DFT results

At the r2SCAN level, a Ga atom (neighbours O at 1.84, 1.86, 1.89 and 1.90 Å; nearest metal Ga at 3.18 Å) in amorphous Ga2O3 (defect-free, quenched sample 3) (remark: not checked against measurements; a learned potential made the glass) shows an initial-state Ga 1s binding-energy shift (relative to its element's mean in the defect-free film) of 0.04 eV.
At the rev-vdW-DF2 on r2SCAN+rVV10 geometries level, the reaction Hf-O + H2 → Hf-H + H-O of one molecule with one Hf-O bond in non-crystalline HfO2 (at a typical 2.2 Å bond making Hf–O–Hf angles of 103° and 144°, target Hf bonded to 8 O, leaving O to 3 Hf) (remark: barely checked against measurements; a learned potential made the glass; other bonds change too; probably about 0.2 eV too low, to judge by coupled cluster on molecules; the search is unsure in glasses with a metal; the attacked bond doesn't fully break; a higher saddle may lie on the way) shows a transition-state energy (relative to the free gas and the empty glass) of 2.73 eV.